crystal, symmetry, lab value, theory, remark, energy of formation [eV/atom]
CaPd2GeSi, I4mm, -, PET-OMAD-S (machine-learned potential), -, -0.80
TaMoReSe6, Cm, -, rVV10, -, -0.56
Nb2CrMo3, R-3m, -, rSCAN, doubtful: it includes the strain energy of another functional's geometry, 0.13
Zn2TiO4, P4322, "formation enthalpy -1649.8 kJ/mol, or -2.4427 eV/atom (tetragonal, 298 K)", HSE06 hybrid DFT, doubtful: it includes the strain energy of another functional's geometry, -2.25
Ga3NP2, Imm2, -, r2SCAN meta-GGA, -, -0.42
GdCo9Si2, I4_1/amd, -, r2SCAN meta-GGA, doubtful: it includes the strain energy of another functional's geometry, -0.21
Ba4PdAu, C2/c, -, optB88-vdW, doubtful: it includes the strain energy of another functional's geometry, -0.44
AgGa2AsSeS, C2221, -, PET-OMat-S (machine-learned potential), -, -0.41
Mg3PdAl3Ge2, P-62m, -, DFT (PBEsol), -, -0.38
Au7Cd3, C2/m, -, DFT (PBEsol), -, -0.14
Sc3Cu, Pnma, -, vdW-DF2, doubtful: it includes the strain energy of another functional's geometry, -0.15
La2PdIn2, C2/m, -, r2SCAN meta-GGA, -, -0.72
Ca3AlO, Pm-3m, -, DFT (PBEsol), -, -1.32
Ce2Cu2In, P4/mbm, -, r2SCAN meta-GGA, -, -0.25
ordered W0.6Mo0.4Si2, I4/mmm, -, DFT (PBEsol), -, -0.51
Ta2NbC3, P-3m1, -, HSE06 hybrid DFT, doubtful: it includes the strain energy of another functional's geometry, -0.72
Sc5SiSe5, C2/m, -, MACE-MPA-0 (machine-learned potential), -, -1.53
Cu3AuAg6, C2, -, r2SCAN meta-GGA, -, 0.07
PtGe2, Fm-3m, -, r2SCAN meta-GGA, -, -0.27
Zr2NiIr3, R-3m, -, r²SCAN+rVV10, doubtful: it includes the strain energy of another functional's geometry, -0.74
Bi3SeS3, P21/m, -, rev-vdW-DF2, doubtful: it includes the strain energy of another functional's geometry, -0.33
Pd6AlIn, Fm-3m, -, r2SCAN meta-GGA, -, -0.53
Pt2Au3Ag2, C2/m, -, DFT (PBEsol), -, -0.03
SrAuP, Cmc2_1, -, MS1, doubtful: it includes the strain energy of another functional's geometry, -0.86